Crystal	Symmetry	Case	Functional	Result
InN	F-43m	-3% biaxial strain in the (001) plane	PBE	lowest optical-branch frequency at the BZ center (negative for an imaginary mode) 436.4 cm-1
tetragonal LaOF	-	-	PBEsol	lowest optical-branch frequency at the BZ center (negative for an imaginary mode) 125.5 cm-1; direction-averaged optical dielectric constant 3.642; long-wavelength refractive index n∞ averaged over polarisation directions 1.908; birefringence Δn (ne − no) -0.114